compound	space group	system	functional	remark	result
Ge1 S2 Sb2 Te2	-	sheet, in-plane ε_xx = ε_yy = +1.6%	LDA	-	calculated smallest direct gap 0.799 eV
Al4 Ga1 In1 N6	Cm	-	PET-MAD-S 1.6 (machine-learned potential)	-	Debye temperature from elastic wave velocities 717.2 K
Ge1 O8 Si3	Pmmm	+1% uniaxial deformation along [100]	LDA	-	conduction-band effective mass 0.49 m_0
S5 Se3 W2 Zr2	P3m1	-	GFN1-xTB (tight binding)	doubtful: it relaxed to a cell whose proportions differ from the given one's by over 8%	lowest zone-center optical phonon frequency (negative if imaginary) 11.30 cm-1
F5 Mg1 Sb1	P2_1/c	-	LDA	-	hole conductivity effective mass (directional harmonic mean) 4.042 m_0
Co2 Pt3 Si10	I4/mmm	-	LDA	-	density of states N(E) averaged over approximately E_F ± 0.4 eV 0.193 states/eV per atom
Al1 Ga1 In2 Se6	P-6m2	under an applied pressure of 1 GPa	PBEsol	-	change in cell volume -1.469 %
Hg1 Si1 Te4 Zn1	I-4	-	PBE	-	B_0 25 GPa